{"formula": "amorphous In3GaZn2O8 capped with amorphous HfO2", "case": "In atom (bonded to 6 O at 2.12 to 2.27 Å; 6.6 Å into the amorphous In3GaZn2O8 from the interface) in a stack", "xc": "HSE06 hybrid DFT", "remark": "one small model of the interface", "intrinsic-atomic-orbital (IAO) charge of In (ground state) [e]": 1.24}
{"formula": "amorphous InGaZnO4 of low density (5.53 g/cm³)", "case": "O atom (neighbours Zn at 1.91 Å (which has 4 O), Zn at 2.04 Å (4 O), In at 2.18 Å (6 O), In at 2.25 Å (5 O)), defect-free, quenched sample 1, 1 eV broadening, energy scale calibrated to ZnO's measured peak", "xc": "LAK with a full core hole on r2SCAN geometries", "remark": "such values missed their lab check; a learned potential made the glass", "peak energy of the O K-edge absorption (5th of 6 peaks) [eV]": 542.0, "peak energy of the O K-edge absorption (6th of 6 peaks) [eV]": 545.9}
{"formula": "Ca-substituted Ruddlesden-Popper Sr2TiO4 (2 Ca on Sr sites per 4 f.u.)", "case": "lowest-energy configuration in the search, zero-stress geometry, symmetry Cm", "xc": "r2SCAN+rVV10", "remark": "not checked against measurements; its symmetry isn't settled", "mean bond length of Ca [Å]": 2.505, "shortest bond of Ca [Å]": 2.340, "effective coordination number of Ca": 7.2, "largest displacement of Ca from its ideal site [Å]": 0.15, "mean bond length of Sr [Å]": 2.644, "shortest bond of Sr [Å]": 2.369}
{"formula": "Ga1 N1", "case": "F_i-Ge_Ga, charge 0, atom: Ge with 4 N at 1.92 to 1.94 Å and 1 F at 1.95 Å, part of the defect", "xc": "PBEsol ΔSCF on r2SCAN geometries", "remark": "such values missed their lab check", "core-level Ge 2p binding-energy shift (relative to Ge on Ga's site at charge +1) [eV]": -0.51}
{"formula": "solid Ta(NEt2)5", "case": "molecular crystal, space group P1, 3 formula units per primitive cell, hypothetical packing copied from the Nb analogue", "xc": "r2SCAN-D4//rev-vdW-DF2", "remark": "the same calculation in rev-vdW-DF2 missed its lab check on differences between like compounds", "static sublimation energy (no vibrations) [kJ/mol]": 120.1, "sublimation enthalpy at 298 K (estimated as the static energy minus 2RT) [kJ/mol]": 115.2, "D4 dispersion part of the static sublimation energy [kJ/mol]": 85.6}
{"formula": "amorphous indium gallium zinc oxide with an atomic ratio of In:Ga:Zn = 1:4:1", "case": "Zn atom (neighbours O at 1.90, 1.96, 1.98, 2.11 and 2.30 Å; nearest metal Ga at 2.70 Å; 5.19 Å from the defect) at an O vacancy (charge +1; the missing O was bonded to 1 In, 1 Ga and 1 Zn; nearest metals Ga at 1.7 Å, In at 2.0 Å, Zn at 2.5 Å, Ga at 3.2 Å and Ga at 3.5 Å)", "xc": "r2SCAN meta-GGA", "remark": "a learned potential made the glass; this form is never the stable one in HSE06", "net s spin on the atom (in its PAW sphere) [electrons]": 0.002, "net p spin on the atom (in its PAW sphere) [electrons]": 0.002, "net d spin on the atom (in its PAW sphere) [electrons]": 0.003}
{"formula": "wurtzite-structure ZnO with 8.33% cation-site occupancy by aluminum and 4.17% charge-compensating metal-site vacancies", "case": "stress-free, Zn42Al4O48 SQS supercell, one configuration, monodomain", "xc": "DFT-LDA", "remark": "the same calculation in r2SCAN+rVV10 missed its lab check", "piezoelectric constant d33 [pm/V]": 12.3, "piezoelectric constant d31 [pm/V]": -6.0, "piezoelectric constant d15 [pm/V]": -13.4, "piezoelectric constant d33,f of a clamped film (along c) [pm/V]": 6.17}
{"formula": "*CCH2CH2C + *O → *CCH2CHC + *OH on Ir(111)", "xc": "r2SCAN+rVV10//rev-vdW-DF2", "remark": "not checked against measurements", "reaction energy (each species adsorbed separately) [eV]": 0.45}
{"formula": "gaseous CF2ClCF2Cl", "case": "name: 1,2-dichlorotetrafluoroethane", "xc": "binary-encounter-Bethe (BEB) theory on Hartree-Fock orbitals with an ωB97M-V threshold", "remark": "not checked against measurements", "electron-impact ionization rate coefficient (Maxwellian electrons, kT = 2 eV) [m³/s]": 6.4e-17, "electron-impact ionization rate coefficient (Maxwellian electrons, kT = 3 eV) [m³/s]": 8.2e-16, "electron-impact ionization rate coefficient (Maxwellian electrons, kT = 5 eV) [m³/s]": 7.7e-15, "electron-impact ionization rate coefficient (Maxwellian electrons, kT = 10 eV) [m³/s]": 5.5e-14}
{"formula": "Ge(100)-p(2×2) (bare surface, buckled dimers)", "case": "reaction GeH4 → GeH3* + H*, 1.28 nm² surface unit cell", "xc": "r2SCAN+rVV10", "remark": "this method missed its lab check on barriers; a lower path may exist", "activation barrier (from the adsorbed state) [eV]": 0.63, "transition-state energy (relative to the separated reactants) [eV]": 0.23}
{"formula": "amorphous indium gallium zinc oxide with an atomic ratio of In:Ga:Zn = 2:1:1", "case": "O atom (bonded to 2 In and 1 Zn; 2.82 Å from the defect) at an O vacancy holding one H (charge +1; as H on metal; the missing O was bonded to 1 In, 1 Ga and 1 Zn; nearest metals Ga at 1.8 Å, In at 2.3 Å, Zn at 2.6 Å, Ga at 3.3 Å and Zn at 3.5 Å)", "xc": "LAK on r2SCAN geometries", "remark": "such values missed their lab check; a learned potential made the glass", "quadrupole coupling C_Q of ¹⁷O [MHz]": 4.73}
{"formula": "Al1 N1", "case": "interstitial chromium diffusion, path: the lowest for long-range travel within one plane, charge 0", "xc": "GGA-PBEsol", "remark": "a change of spin could lower the barrier; the supercell may bias an open shell's anisotropy; not checked against measurements", "lowest principal value of the saddle's elastic dipole less the ground state's orientation average (positive if it expands the crystal) [eV]": 2.7, "middle principal value of the saddle's elastic dipole less the ground state's orientation average (positive if it expands the crystal) [eV]": 5.9, "highest principal value of the saddle's elastic dipole less the ground state's orientation average (positive if it expands the crystal) [eV]": 24.5}
{"formula": "elementary step Si2H6_ad → 2 SiH3_ad on Mo(110) with a Br precoverage of 3.6 × 10¹⁴ atoms/cm²", "case": "1.12 nm² surface supercell", "xc": "RPBE//rev-vdW-DF2", "remark": "an adsorbed state may be short-lived; only an estimate, as no saddle converged; further bonds break past the saddle", "reverse activation barrier from the separately adsorbed products [eV]": 2.04}
{"formula": "RuCl2(CO)2 surface species on a RuAl(100) slab with aluminum termination", "xc": "rev-vdW-DF2", "remark": "this method missed its lab check", "formation energy (against Ru(s), CH4(g), H2O(g), HCl(g) and H2(g)) [eV]": -0.48}
{"formula": "zb-Al0.83Sc0.17N:In with In on 12.5% of cation sites", "case": "stress-free, Al34Sc8In6N48 SQS supercell, one configuration", "xc": "r2SCAN+rVV10", "effective coordination number of Al": 4.0, "mean bond length of Al [Å]": 1.907, "effective coordination number of Sc": 4.0, "mean bond length of Sc [Å]": 2.068, "effective coordination number of In": 4.0, "mean bond length of In [Å]": 2.125}
{"formula": "an adlayer of atomic Si on Al-terminated θ-CuAl2(001)", "case": "1.46 nm² cell", "xc": "RPBE//rev-vdW-DF2", "remark": "not checked against measurements; the surface itself rearranges", "mean formation energy per adsorbate (10.9 per nm², against SiH4(g) and H2(g)) [eV]": 0.19}
{"formula": "gaseous NbBr⁻", "case": "sextet, anion of: niobium monobromide", "xc": "ωB97X-D3(BJ)", "remark": "a ground state's spin is unsure", "zero-point energy [eV]": 0.013, "harmonic wavenumber [cm-1]": 202}
{"formula": "the gas-phase dissociation HiPr-amd → iPr-amd + H", "case": "parent molecule: N,N'-diisopropylacetamidine", "xc": "B2GP-PLYP-D3(BJ)//ωB97X-D3(BJ)", "remark": "not checked against measurements", "bond dissociation energy at 0 K [eV]": 4.10}
{"formula": "hydroxylated m-HfO2(-111) with 2.3 terminal and 2.3 bridging OH/nm²", "case": "etch step *Hf + *OH + HF(g) → *Hf-F + H2O(g) (HF turning OH into H2O), surface unit cell of 1.31 nm²", "xc": "rev-vdW-DF2//r2SCAN+rVV10", "remark": "not checked against measurements; a barrierless path may exist; a better way to the gas may need less; a higher saddle may lie on the way; a lower path may exist; the saddle covers only a later part of the step", "overall barrier (largest rise from any state to a later one, desorption included) [eV]": 1.07}
{"formula": "α-cristobalite SiO2(101) surface with 4.9 single silanol groups per nm²", "case": "C atom (in a molecule with no bond to the surface; bonded to H and 2 N; C-N 1.32 to 1.36 Å) of intact adsorbed 1,2,4-triazole, adsorbed at an areal density of 0.61/nm²", "xc": "r2SCAN ΔSCF on r2SCAN+rVV10 geometries", "remark": "its lab check passed, but had no case like this", "core-level C 1s binding energy (from the vacuum level of the adsorbate-free surface, calibrated to one measured line) [eV]": 292.54}
{"formula": "NbBr(a) → Nb(a) + Br(a) dissociation step on the Si-terminated NbSi2(10-12) facet", "xc": "harmonic transition-state theory on RPBE//rev-vdW-DF2", "log10 of the forward rate constant in s⁻¹ (200 °C)": -0.4, "log10 of the forward rate constant in s⁻¹ (300 °C)": 1.8, "log10 of the forward rate constant in s⁻¹ (400 °C)": 3.4}
{"formula": "W(110) (clean surface)", "case": "reaction HfCp(OMe)3 → C8H13HfO3* + H* (by C-H scission; HfCp(OMe)3 = (cyclopentadienyl)trimethoxohafnium) at a full inhibitor layer of aniline (bound by aniline → C6H6N* + ½ H2; 2.0 per nm²), less one molecule per cell,, 1.48 nm² surface unit cell", "xc": "rev-vdW-DF2//r2SCAN+rVV10", "remark": "not checked against measurements", "transition-state energy (relative to the separated reactants) [eV]": -1.94, "activation barrier (from the adsorbed state) [eV]": 0.60, "shift of the transition-state energy by the inhibitor (inhibited less uninhibited surface, each at its best site) [eV]": 0.73, "reaction energy (from the separated reactants to the adsorbed products) [eV]": -2.98}
{"formula": "gaseous AsCl(NCO)", "case": "name: chloro(isocyanato)arsenic", "xc": "ωB97M-V//ωB97X-D3(BJ)", "remark": "not checked against measurements", "adiabatic ionization energy [eV]": 8.31}
{"formula": "Ta substituting for Co at the Σ11 (113)[1-10] symmetric tilt grain boundary in fluorite CoSi2", "case": "one solute atom per 0.94 nm²", "xc": "RPBE", "remark": "not checked against measurements; the fracture surfaces are metastable", "Rice-Wang change in the work of separation per solute atom (negative if embrittling) (solute left where the cleavage finds it) [eV]": 0.54}